LaCuIn (P-62m) / r²SCAN / field gradient Vzz (La): 5.03 ×10²¹ V/m² / field gradient's asymmetry (La): 0.43 / quadrupole coupling size (La): 25.1 MHz / highest NQR line (La): 5.27 MHz / field gradient Vzz (In): 6.16 ×10²¹ V/m² / field gradient's asymmetry (In): 0.19